compound & system & method & shortest adsorbate-to-substrate N–Rh bond distance [angstrom] & longest intra-adsorbate C-C bond length [angstrom] & d(C–N) in the adsorbate [angstrom] \\
\hline
(CH3)3CNH2 adsorbed on Rh(111) precovered with 7.9 CO per nm² & 1.01 nm² cell & rev-vdW-DF2 & 2.16 & 1.54 & 1.51 \\